According to r2SCAN, Li11O6 [P6_3/mmc] has an E_f of -1.88 eV per atom.
At the r2SCAN level, ZrGeO4 [Cmmm] shows an E_f of -2.65 eV per atom.
According to r²SCAN+rVV10, pyrostilpnite Ag3SbS3 has an E_f of -0.21 eV per atom. Measurements on Ag3SbS3 (R3c) find a formation enthalpy of -0.209 eV/atom (298 K, EMF).
At the r²SCANh level, NiLaSrO4 [I4mm] shows an E_f of -2.69 eV per atom.
At the r²SCAN+U+rVV10 level, Cu2CaO3 [Pmmn] shows an E_f of -1.62 eV per atom.
At the PBEsol level, YLa2 [P6_3/mmc] shows an E_f of 0.01 eV per atom.
At the r2SCAN level, Zr3CrSc3MgN8 [R-3m] shows an E_f of -1.82 eV per atom.
At the r2SCAN level, Pb3Cu4Ge [I4/mmm] shows an E_f of 0.07 eV per atom.
According to r2SCAN, Al3GaAs4 [P3m1] has an E_f of -0.57 eV per atom.
At the r2SCAN level, Zr3Ti2NbO [Fd-3m] shows an E_f of -0.84 eV per atom.
According to r2SCAN, Ni2ThP2 [I4/mmm] has an E_f of -1.04 eV per atom.
According to HSEsol, Ga4SiSe4 [I-4] has an E_f of -0.57 eV per atom.